{"compound": "amorphous InGaZnO4 quenched at 270 K/ps", "system": "O atom (bonded to 2 In and 1 Ga; to 2 In, 1 Ga and 1 Zn without the defect; 3.28 Å from the defect) at interstitial H (charge -1; as a hydroxyl; nearest metals Zn at 2.6 Å, Zn at 2.7 Å, Zn at 2.8 Å, In at 2.9 Å and In at 3.3 Å)", "method": "DFT (r2SCAN)", "remark": "such values missed their lab check; a learned potential made the glass; metals trap two of the electrons, and in HSE06 such forms are almost never as stable as charge +1; includes a lasting rearrangement of the glass", "nuclear quadrupole coupling constant C_Q of ¹⁷O [MHz]": 3.16, "η (EFG)": 0.64}